{"formula": "CdSiN₂", "sg": "Pna2₁, no. 33", "xc": "evGW0", "calculated band gap Eg [eV]": 3.16}